Calculated properties

Compound & System & Theory & Remark & Stable charge state q at E$_{F}$ = E$_{V}$ (amorphous Al$_{2}$O$_{3}$) [e] & Equilibrium defect charge in the n-type limit, E$_{F}$ = E$_{C}$ of amorphous Al$_{2}$O$_{3}$ [e] \\
\hline
complex of one oxygen vacancy and 2 hydrogen atoms near the a-Al$_{2}$O$_{3}$/a-SiO$_{2}$ interface & 2.1 Å from interface 1 on the amorphous Al$_{2}$O$_{3}$ side & HISS & one site in one model; shallow levels aren't counted; the passivant doesn't stay bonded at the defect & 4 & 0.00 \\